DFT results

compound & symmetry & theory & result \\
\hline
Ca1 La2 O1 Sn1 & #123 & r2SCAN+rVV10 & shear modulus 34.8 GPa; Young's modulus 89.5 GPa; Poisson ratio 0.29; hydrostatic bulk modulus 70.1 GPa; universal anisotropy index 0.70 \\
Al4 Cu1 Pt3 Sr2 & #115 & r2SCAN & shear modulus 22.3 GPa; universal anisotropy index 0.45 \\